Calculated properties

At the r²SCAN level, Ce4ThN5H4 (I-4, No. 82) shows an electron eff. mass (ab plane) of 27 m₀ and a m_e* along c of 16 m₀.

According to r2SCAN+rVV10, Ba2OI2 (Ibam, No. 72) has a G of 10.7 GPa, a Young modulus of 28.4 GPa, a Poisson's ratio of 0.33, a density ρ of 5.10 g/cm3, an incompressibility K of 27.3 GPa and an A_U of 1.7.

According to r2SCAN+rVV10, C20H13BrClN3O (P-1) has an occupation n_2p per N atom of 3.2, a barycentre of the filled part of the N 2p band referenced to the valence band edge E_v of -4.47 eV, an occupation n_4p per Br atom of 5.0, a barycentre of the filled part of the Br 4p band referenced to the valence band edge E_v of -2.34 eV, an occupation n_3p per Cl atom of 5.0 and a barycentre of the filled part of the Cl 3p band referenced to the valence band edge E_v of -3.50 eV.

At the r²SCAN level, Ba2Pd2Ag15 (R-3m, No. 166) shows an avg. Im ε_inter for λ from 800 to 2500 nm of 39.